| Crystal | Space group | Case | Method | Remark | Substitution energy [eV] |
|---|---|---|---|---|---|
| Zr5Ge3 | No. 69 | gallium-on-germanium substitution (9-fold site), 1 out of 12 | MACE-MPA-0 (machine-learned potential) | - | 0.69 |
| Nb3Te4 | P63/m | Zr substituting for Nb, 1 in 12 | DFT-HSE06 | - | -1.04 |
| LaCo2SiP | No. 107 | carbon-on-phosphorus substitution, 1 out of 5 | PET-OMat-S (machine-learned potential) | - | 2.65 |
| MgHgZnSe3 | No. 156 | indium-on-mercury substitution, 1 out of 4 | vdW-DF2 | doubtful: it includes the strain energy of another functional's geometry | -0.52 |
| 2H ε-gallium selenide | - | magnesium-on-gallium substitution (site 1 of 2), 1 out of 16 | vdW-DF | doubtful: it includes the strain energy of another functional's geometry | -0.13 |
| Li2AgTlCl6 | No. 146 | tin-on-thallium substitution, 1 out of 4 | SevenNet-0 (machine-learned potential) | - | -1.74 |
| hexagonal gallium telluride | No. 194 | cadmium-on-tellurium substitution, 1 out of 16 | HSE06+D3(BJ) | doubtful: it includes the strain energy of another functional's geometry | 2.77 |
| LiMnO4 | Cmcm | Mg substituting for Li, 1 in 8 | AM05 | doubtful: it includes the strain energy of another functional's geometry | -1.81 |
| Cu3Al | No. 223 | lead-on-aluminum substitution, 1 out of 8 | MACE-MPA-0 (machine-learned potential) | - | 1.56 |
| NbReS4 | No. 2 | bismuth-on-niobium substitution, 1 out of 6 | r²SCAN+D3(BJ) | - | 4.29 |
| In4Sn | No. 12 | lead-on-tin substitution, 1 out of 6 | DFT-r2SCAN | - | 0.09 |
| sphalerite (zinc sulfide) | - | tellurium-on-sulfur substitution, 1 out of 16 | DFT-r2SCAN | - | 1.31 |